Simulation summary

Compound	Space group	Functional	Result
MnSbSe$_2$Br	No. 62	r²SCAN+rVV10	Se 4p-band center vs. VBM (occupied states) -2.84 eV; Br 4p orbital occupancy per atom 5.6; Br 4p-band center vs. VBM (occupied states) -2.92 eV
Rb$_2$SnTe$_5$	No. 140	r²SCAN+rVV10	Te 5s-band center vs. VBM (occupied states) -10.60 eV; Te 5p orbital occupancy per atom 4.4; Te 5p-band center vs. VBM (occupied states) -2.04 eV
Rb$_3$GaS$_3$	No. 12	r²SCAN+rVV10	S 3p-band center vs. VBM (occupied states) -1.03 eV
AgCrHfSe$_4$	No. 74	r2SCAN	Se 4p-band center vs. VBM (occupied states) -3.05 eV